DFT results

crystal & symmetry & system & functional & remark & result & observed \\
\hline
BaTiV2O8 & P-3m1 & (10-12) surface, ending in O over O, from the bulk band edges & hybrid DFT (HSE06) & - & E$_{vac}$ − E$_{CBM}$ 4.6 eV & - \\
ScCuGe & P$\bar{6}$2m & neutral Sc vacancy defect (VSc), Sc-rich limit & DFT (r2SCAN) & - & formation energy without structural relaxation 3.55 eV; ΔM$_{tot}$ 0.0 μ_B & - \\
YSc5In6 & Immm & (001) surface, ending in Sc2In2 over Sc2In2 & DFT (r2SCAN) & - & workfunction 3.8 eV & - \\
BaSr$_2$TiO$_5$ (100) & Immm & outermost layer BaSr$_2$TiO$_5$, subsurface BaSr$_2$TiO$_5$ & DFT (r2SCAN) & - & surface energy γ 1.1 J/m2 & - \\
2H-WSe$_2$ & - & Ge-for-Se substitution (GeSe) & r2SCAN+rVV10 with HSE06 band edges & - & number of unpaired electrons (q = -1) 1; number of unpaired electrons (q = -2) 0.00 & - \\
CaNb$_2$O$_3$(PO$_4$)$_2$ (100) & C2/c & outermost layer a half layer of CaO, subsurface O, from the bulk band edges & hybrid DFT (HSE06) & - & E$_{vac}$ − E$_{VBM}$ 7.3 eV & - \\
CaLaNiSi & R3m & - & r2SCAN+rVV10 & - & shortest Ni–Si bond length 2.33 angstrom; shortest La–Ni bond length 3.02 angstrom; shortest Ca–Si bond length 3.03 angstrom & - \\
HfO$_2$ & Pca2$_1$ & Sc-for-Hf substitution (ScHf) & r2SCAN with HSE06 band edges & - & number of unpaired electrons (q = +1) 0.00; number of unpaired electrons (q = 0) 1; number of unpaired electrons (q = -1) 0.00 & - \\
CaFe$_2$Cl$_6$ & C2/m & - & r2SCAN+U+rVV10 & - & shortest Fe–Cl bond length 2.48 angstrom; shortest Ca–Cl bond length 2.70 angstrom & - \\
In(SeO$_3$)(OH) & P$\bar{1}$ & interstitial H (H$_{\mathrm{i}}$) & r2SCAN with HSE06 band edges & - & zero-phonon line for hole capture in charge state 0 3.10 eV; Franck–Condon shift for hole capture at charge 0 1.85 eV; average phonon energy for hole capture in charge state 0 49 meV; lower bound on the Huang–Rhys factor S for hole capture in charge state 0 37.5; classical barrier for nonradiative hole capture in charge state 0 0.21 eV; PL band maximum ħω_max for radiative capture of a VBM hole in charge state 0 1.24 eV & - \\
Pb$_x$Ba$_{1-x}$S (x = 0.745) & Fm$\bar{3}$m & random-alloy phase & r2SCAN+rVV10 & - & formation energy -1.1 eV/atom & - \\
C15 ZrNi$_2$ (110) & - & outermost layer a half layer of Ni, subsurface ZrNi & DFT (r2SCAN) & - & mean E$_{surf}$ 2.20 J/m2; azimuthally averaged mean surface stress (tensile > 0) 1.1 N/m & - \\
BiI$_3$ & P$\bar{3}$1m & Cr-for-Bi substitution (CrBi) & r2SCAN+rVV10 with HSE06 band edges & - & free-to-bound emission linewidth at 300 K (hole capture in charge state -1) 0.43 eV & - \\
Ta$_2$O$_3$(TeO$_3$)$_2$ & P2$_1$/c & O vacancy defect (VO), Wyckoff 4e, x = 0.28, y = 0.07, z = 0.91 & hybrid DFT (HSE06) & further charges may be stable & transition level (+2/0) above E$_v$ 2.86 eV; transition level (+2/0) below E$_c$ 1.82 eV & - \\
AgPtF$_6$ (01$\bar{1}$) & P$\bar{1}$ & outermost layer F, subsurface F and 2 F & DFT (r2SCAN) & - & surface energy γ 0.3 J/m2 & - \\
LaCF (001) & C2/m & outermost layer F, subsurface La & DFT (r2SCAN) & - & workfunction 2.5 eV & - \\
alpha-CoV$_2$O$_6$ (20$\bar{1}$) & C2/m & outermost layer O, subsurface V, from the bulk band edges & r2SCAN+U & - & E$_{vac}$ − E$_{VBM}$ 8.7 eV & - \\
CuPdS4 & P-1 & - & r2SCAN+rVV10 & - & E$_{exf}$ (unrelaxed layer) 21.1 meV/Å^2; repeat distance per layer in the bulk 3.87 angstrom; min. interlayer contact length 3.20 angstrom & - \\
Cd$_4$OS$_3$ (010) & Pmn2$_1$ & outermost layer Cd$_2$S$_2$, subsurface CdO, from the bulk band edges & DFT (r2SCAN) & - & E$_{vac}$ − E$_{VBM}$ 6.4 eV & - \\
Sr$_3$CaIr$_2$O$_9$ (101) & P2$_1$/c & outermost layer a half layer of O, subsurface Sr$_2$O$_{0.5}$ (out of Sr$_3$O) and O and, on the other side, outermost layer SrO$_{0.5}$ (out of Sr$_3$O), subsurface a half layer of O and 3 O & DFT (r2SCAN) & - & mean E$_{surf}$ 1.18 J/m2; azimuthally averaged mean surface stress (tensile > 0) 0.6 N/m & - \\
InSbS3 & Pnma & S on In's site & r2SCAN+rVV10 with HSE06 band edges & - & number of unpaired electrons (q = +1) 0.00; number of unpaired electrons (q = 0) 1; number of unpaired electrons (q = -1) 0.00 & - \\
BiTiSbO6 & P-31c & (0001) surface, ending in half a plane of Bi over 3 O, from the bulk band edges & DFT (r2SCAN) & - & E$_{vac}$ − E$_{CBM}$ 3.1 eV & - \\
Fe$_2$Al$_3$ (101) & I4/mmm & outermost layer Al, subsurface Al and Al & DFT (r2SCAN) & - & workfunction 3.7 eV & - \\
C$_2$H$_4$NaO$_6$P & P2/c & - & hybrid DFT (HSE06) & - & computed single-layer band gap 6.60 eV & - \\
BeGeN$_2$ & Pna2$_1$ & interstitial N (N$_{\mathrm{i}}$) & hybrid DFT (HSE06) & - & double donor level (+2/+1) above E$_v$ 0.35 eV; double donor level (+2/+1) below E$_c$ 4.68 eV; donor level (+1/0) above E$_v$ 1.81 eV; donor level (+1/0) below E$_c$ 3.22 eV; acceptor level (0/-1) above E$_v$ 2.63 eV; acceptor level (0/-1) below E$_c$ 2.39 eV & - \\
Ba2ZnBi2 & Ibam & - & r2SCAN+rVV10 with HSE06 band edges & - & p-type pinning energy E$_{pin}$(p) − E$_{VBM}$ -0.48 eV; E$_C$ − E$_F$ at the n-type dopability limit 0.10 eV & - \\
Sr$_x$Ba$_{1-x}$Gd$_2$O$_4$ (x = 0.875) & Pnma & random-alloy phase & DFT (r2SCAN) & - & energy of mixing 2.1 meV/atom; interaction parameter Ω 0.135 eV per shared site; net spin magnetization 0.00 μB/atom; D$_{calc}$ 7.34 g/cc; relative volume deviation from Vegard's law 0.1 % & - \\
Bi$_6$ZnO$_7$(PO$_4$)$_2$ & C2 & H interstitial defect (H$_{\mathrm{i}}$), growth conditions giving the lowest defect formation energy & r2SCAN with HSE06 band edges & - & formation energy with the Fermi level at midgap 0.05 eV & - \\
Sr3Mg2Cu2As4 & P-3m1 & As vacancy, site 2d at 1/3 2/3 0.61 & r2SCAN with HSE06 band edges & - & number of unpaired electrons (q = +1) 0.00; number of unpaired electrons (q = 0) 1 & - \\
wurtzite ZnS & - & Fe-for-Zn substitution (FeZn) & hybrid DFT (HSE06) & - & donor level (+1/0) above E$_v$ 0.58 eV; donor level (+1/0) below E$_c$ 2.86 eV; acceptor level (0/-1) above E$_v$ 3.26 eV; acceptor level (0/-1) below E$_c$ 0.18 eV & ZnS (phase not stated): defect level above the valence band = 1.75 eV (for Fe, single donor (0/+)) \\
rock-salt TbSb (111) & - & outermost layer a half layer of Tb, subsurface Sb & r2SCAN+rVV10 & - & mean of the two principal surface stresses (tension positive) -0.5 N/m & - \\
SrAu$_2$Al$_2$ (100) & P4/nmm & outermost layer SrAu$_2$Al$_2$, subsurface SrAu$_2$Al$_2$ & DFT (r2SCAN) & - & workfunction 3.8 eV & - \\